Task: estimate the HSE result for NbIr in #62.
Answer: enthalpy of formation -0.59 eV atom⁻¹

Task: estimate the HSE result for CuAgZnBr4 in #1 (P1-type order, 50% pairs of dissimilar atoms) (remark: doubtful: it includes the strain energy of another functional's geometry).
Answer: total energy with respect to the P222-ordered phase 32.19 meV per atom